Simulation summary

compound & space group & theory & result \\
\hline
yttrium americium nitride YAmN$_2$ & R-3m, No. 166 & r2SCAN & interband contribution to ε$_2$ at 0.5 eV 18; interband contribution to ε$_2$ at 0.75 eV 14; interband contribution to ε$_2$ at 1 eV 9.9; interband contribution to ε$_2$ at 1.25 eV 7.9; interband contribution to ε$_2$ at 1.5 eV 6.2; interband contribution to ε$_2$ at 2 eV 5.1 \\
magnesium zinc germanide MgZnGe & Pnma, No. 62 & r2SCAN & interband contribution to ε$_2$ at 3 eV 40; interband contribution to ε$_2$ at 5 eV 5.8 \\
La4AuAl & P21/m & r2SCAN & interband contribution to ε$_2$ at 0.5 eV 79; interband contribution to ε$_2$ at 0.75 eV 54; interband contribution to ε$_2$ at 1 eV 44; interband contribution to ε$_2$ at 1.25 eV 38; interband contribution to ε$_2$ at 1.5 eV 32; interband contribution to ε$_2$ at 2 eV 22 \\
V2NiB2 & P4/mbm & r2SCAN & interband contribution to ε$_2$ at 0.5 eV 70; interband contribution to ε$_2$ at 0.75 eV 36; interband contribution to ε$_2$ at 1 eV 30; interband contribution to ε$_2$ at 1.25 eV 32; interband contribution to ε$_2$ at 1.5 eV 28; interband contribution to ε$_2$ at 2 eV 22 \\
FrIrCl6 & R-3m & r²SCAN+rVV10 & interband contribution to ε$_2$ at 3 eV 0.44; interband contribution to ε$_2$ at 5 eV 0.57 \\
telluronevskite (Bi$_3$TeSe$_2$) & - & r²SCAN+rVV10 & interband contribution to ε$_2$ at 0.5 eV 12; interband contribution to ε$_2$ at 0.75 eV 11; interband contribution to ε$_2$ at 1 eV 12; interband contribution to ε$_2$ at 1.25 eV 11; interband contribution to ε$_2$ at 1.5 eV 14; interband contribution to ε$_2$ at 2 eV 25 \\
Y3Rh2Sn & P4/mmm & r2SCAN & interband contribution to ε$_2$ at 0.5 eV 35; interband contribution to ε$_2$ at 0.75 eV 35; interband contribution to ε$_2$ at 1 eV 33; interband contribution to ε$_2$ at 1.25 eV 30; interband contribution to ε$_2$ at 1.5 eV 20; interband contribution to ε$_2$ at 2 eV 15 \\
Cu-Ag compound Cu$_3$Ag & P-1, No. 2 & r2SCAN & interband contribution to ε$_2$ at 0.5 eV 20; interband contribution to ε$_2$ at 0.75 eV 5.0; interband contribution to ε$_2$ at 1 eV 2.0; interband contribution to ε$_2$ at 1.25 eV 1.0; interband contribution to ε$_2$ at 1.5 eV 0.62; interband contribution to ε$_2$ at 2 eV 5.7 \\
strontium platinum germanide Sr$_2$Pt$_2$Ge & Fdd2, No. 43 & r2SCAN & interband contribution to ε$_2$ at 3 eV 6.7; interband contribution to ε$_2$ at 5 eV 5.6 \\
actinium palladium hydride AcPd$_4$H$_6$ & P1, No. 1 & r2SCAN & interband contribution to ε$_2$ at 3 eV 7.5; interband contribution to ε$_2$ at 5 eV 6.0 \\
lanthanum indium sulfide La$_5$InS$_4$ & I4/m, No. 87 & r²SCAN+rVV10 & interband contribution to ε$_2$ at 3 eV 4.2; interband contribution to ε$_2$ at 5 eV 4.3 \\
Pd$_7$As$_2$Se$_2$ & C2/m, No. 12 & r2SCAN & interband contribution to ε$_2$ at 3 eV 11; interband contribution to ε$_2$ at 5 eV 6.6 \\
Pd-In-Sn compound Pd$_6$InSn & P4/mmm, No. 123 & r2SCAN & interband contribution to ε$_2$ at 3 eV 11; interband contribution to ε$_2$ at 5 eV 5.1 \\
UAu2In & Fm-3m & r2SCAN & interband contribution to ε$_2$ at 3 eV 9.3; interband contribution to ε$_2$ at 5 eV 7.6 \\
Ca-Pd-Pt compound Ca$_2$PdPt$_3$ & R-3m, No. 166 & r2SCAN & interband contribution to ε$_2$ at 3 eV 11; interband contribution to ε$_2$ at 5 eV 4.8 \\
Sc5SeS4 & Immm & r2SCAN & interband contribution to ε$_2$ at 3 eV 0.55; interband contribution to ε$_2$ at 5 eV 5.1 \\